Simulation summary

r2SCAN+rVV10 with HSE06 band edges run on single-layer antimonene/AuIn2(111) (remark: this method failed a lab check: a barrier's change between two contacts, against spectra) finished: n-SBH = 0.702 eV, p-SBH = 0.767 eV